Compound, Space group, System, Method, Theoretical Eg [eV], observed
Al2InP2As, P3m1, [1-100]–[11-20] shear strain: +1.12%, HSEsol, 1.3, -
SnTiGe2O8, Cmmm, constrained to the HfSnGe2O8 lattice, DFT-HSE06, 3.3, -
Ni3GaN, Pm-3m, -, AM05, 0.0, -
GeSbCl, P3m1, on the lattice of SnSbCl, DFT-PBEsol, 0.0, -
Al2GeSiO7, Cm, -, DFT-HSE06, 5.4, -
FeTiTe4, P2/m, -, HSE03, 0.0, -
Ga3InSb4, P-43m, under biaxial strain of -2.25% in the (111) plane, optB88-vdW, 0.0, "unstrained Ga0.75In0.25Sb (alloy, F-43m): band gap = 0.5 eV (polycrystal, 300 K, electrical and optical)"
spinel silicon nitride, -, under biaxial strain of -1.5% in the (001) plane, DFT (LDA), 3.2, "unstrained Si3N4 (c (cubic), Fd-3m): band gap = 4.8 eV"
Cd2SrGe2, I4/mmm, constrained to the SrZn2Ge2 lattice, DFT-r2SCAN, 0.0, -
AlGaIn2O6, Cm, -, HSE06@PBE, 3.0, -
YAgCs2F6, Fm-3m, constrained to the Cs2NaYF6 lattice, rev-vdW-DF2, 3.3, -
GeSiO4, Cmmm, -, PBE0@PBE, 5.3, -